Computed values

HSE06 predicts that P on the Si site (P_Si) in ordered ZnGe₀.₅Si₀.₅N₂ [#4] has a (1+/0) donor level above the valence band of 4.12 eV and a (1+/0) donor level below the conduction band of 0.04 eV.
r2SCAN predicts that the (110) surface of Pr₅Ni₆In₁₁ [#65] (outermost layer a half layer of In, subsurface Pr and Ni) has an outward shift δz of outer In atoms with respect to mid-slab of 0.02 angstrom.